| compound | symmetry | case | theory | remark | result |
|---|---|---|---|---|---|
| FeCoGa2 | C2/m | - | HSE06 | doubtful: it relaxed to a cell whose proportions differ from the given one's by over 8% | calculated band gap Eg 0.00 eV |
| YAgSe2 | P2_12_12_1 | - | HSE06 | - | cell volume per atom 25.0 A^3/atom |
| Sc3TiAu4 | P4/mmm | - | PBEsol | - | incompressibility 124 GPa |
| TaTi3Mo4 | Pmm2 | - | HSEsol | - | cell volume per atom 15.9 A^3/atom |
| MgVN2 | R-3m | - | PBEsol | - | near-Fermi-level density of states (DOS, window half-width ≈ 0.2 eV) 0.592 states/eV per atom; ⟨vF⟩ 2.919 10⁵ m/s; G_VRH 170.9 GPa; VRH Young's modulus 413.5 GPa; elastic stiffness coefficient c11 489.6 GPa; elastic stiffness coefficient c12 109.1 GPa |
| CaZn2SO6 | R-3 | - | r2SCAN | - | electron effective mass m* 0.40 m0 |
| HfTiGe2O8 | I-4 | at 8 GPa | r2SCAN+D3(BJ)-ATM | - | calculated lowest direct band-gap energy E_dir 3.129 eV |
| Mg2Pd3Sb | P-3m1 | +1.2% biaxial strain in the (0001) plane | r2SCAN | - | cell volume per atom 16.8 A^3/atom |
| Zr4Pt2CN | P-3m1 | - | HSE06 | - | elastic stiffness coefficient c33 313.8 GPa; elastic stiffness coefficient c44 82.51 GPa; polycrystalline Poisson's ratio ν (Hill average) 0.331; speed of sound (longitudinal, polycrystalline) 5.225 km/s; polycrystalline transverse sound velocity 2.626 km/s; θD^el 348.7 K |
| MoPd3 | Pmmn | - | LDA | - | cell volume per atom 14.2 A^3/atom |
| Ca2SF2 | P-3m1 | - | r2SCAN+D4 | - | cell volume per atom 17.1 A^3/atom |
| MgAg2GeS4 | P-42m | - | HSE06 | - | calculated band gap Eg 1.71 eV |
| MgCd2S3 | P3m1 | - | CAM-B3LYP | without LO-TO splitting | highest Γ-point phonon frequency 383 cm-1 |
| Sn3SiGe4 | Cm | - | r2SCAN | - | near-Fermi-level density of states (DOS, window half-width ≈ 0.2 eV) 0.067 states/eV per atom |
| SrTiSi2O7 | Cmcm | -0.75% uniaxial strain along [001] | PBEsol | - | lowest ω_opt(Γ) (< 0 if imaginary) 63.83 cm-1; relative permittivity εr (electronic contribution, averaged over directions) 3.308; directionally averaged long-wavelength refractive index 1.819 |
| Ir2RhAg | Pmm2 | - | PBEsol | - | near-Fermi-level density of states (DOS, window half-width ≈ 0.2 eV) 1.045 states/eV per atom; ⟨vF⟩ 3.492 10⁵ m/s; G_VRH 125.3 GPa; VRH Young's modulus 324.3 GPa; isotropically averaged Drude plasma energy 5.698 eV; ⟨ρλ⟩ (orientational average) 7.231 10⁻¹⁶ Ω m² |